Simulation summary

With DFT-HSE06, we obtain for a near-interfacial C atom occupying one Si site in a stack of SiO2 on the polar planes of 4H-SiC (2.1 Å deep in a-SiO2 on Si-face 4H-SiC (0001), interface 1, 4 O neighbours) (remark: one site in one model; this method missed its lab check) a Fermi-contact term A_iso for O-17, atom of highest spin density, q = +1 of -39.0 MHz. With DFT-HSE06, we obtain for Ga replacing Hf near the interface of an amorphous HfO2 layer on amorphous In3GaZn2O8 (at a depth of 2.0 Å in amorphous HfO2 from interface 2, 7-fold coordinated by O) (remark: one site in one model; this method missed its lab check) a Fermi-contact term A_iso for O-17, atom of highest spin density, q = 0 of -51.9 MHz.